DFT results

Sr6RhGa2 [P31m], Pb_Ga defect, 1 out of 6 by v2-sregTM => average DOS within approximately ±0.4 eV of the Fermi level 0.739 states/eV per atom
NbVC [P3m1], Ge_C defect (next to 6 V), 1 out of 12 by rev-vdW-DF2 => average DOS within approximately ±0.4 eV of the Fermi level 0.675 states/eV per atom
CrMn3S6 [R-3], V_Mn^{0} defect (site 2 of 2), 30 atoms per supercell by r2SCAN meta-GGA => average DOS within approximately ±0.4 eV of the Fermi level 0.402 states/eV per atom, near-EF spin polarization 49.88 %, net spin magnetisation per cell 19.93 μB, largest local magnetic moment (spin contribution) 3.498 μB
Zr5Ag [P4/mmm], H_i^{0} defect, 24 atoms per supercell by HSE06 hybrid DFT => average DOS within approximately ±0.4 eV of the Fermi level 0.808 states/eV per atom
MgZr2As2 [P4/mbm], W_Zr defect, 1 out of 12 by HSE12 => average DOS within approximately ±0.4 eV of the Fermi level 0.307 states/eV per atom
TiTaSi [I4/mmm] by AM05 => average DOS within approximately ±0.4 eV of the Fermi level 0.604 states/eV per atom
Ru4IrPtNi2Al8 [Fmm2] by DFT-LDA => average DOS within approximately ±0.4 eV of the Fermi level 0.293 states/eV per atom
Mn3Co4Al [I4/mmm] by mBEEF => average DOS within approximately ±0.4 eV of the Fermi level 0.696 states/eV per atom, near-EF spin polarization 50.55 %, largest local magnetic moment (spin contribution) 3.162 μB
Zr2GaB [R-3m] by HSE06 hybrid DFT => average DOS within approximately ±0.4 eV of the Fermi level 0.406 states/eV per atom
LaScC [Pmmn] by HSE06 hybrid DFT => average DOS within approximately ±0.4 eV of the Fermi level 0.588 states/eV per atom
Au12CuIn3 [P4/mmm], Ga_In defect (site 1 of 2), 1 out of 6 by HSE06 hybrid DFT => average DOS within approximately ±0.4 eV of the Fermi level 0.267 states/eV per atom
Ca2GaAl2 [C2/m] by r2SCAN meta-GGA => average DOS within approximately ±0.4 eV of the Fermi level 0.415 states/eV per atom
antiperovskite Co3SnC [Pm-3m] by DFT (PBEsol) => average DOS within approximately ±0.4 eV of the Fermi level 0.835 states/eV per atom, near-EF spin polarization -8.50 %, largest local magnetic moment (spin contribution) 0.491 μB
YCu4Ga8 [C2/m], V_Ga^{0} defect (site 3 of 4), 26 atoms per supercell by HSE06 hybrid DFT => average DOS within approximately ±0.4 eV of the Fermi level 0.247 states/eV per atom
Sr3GaO [Pm-3m], neutral Sr-on-Ga antisite, 40-atom cell by DFT (PBEsol) => average DOS within approximately ±0.4 eV of the Fermi level 0.613 states/eV per atom
ordered Mg0.5Zn0.5Ga3 [P4/mmm] by LDA+SOC => average DOS within approximately ±0.4 eV of the Fermi level 0.374 states/eV per atom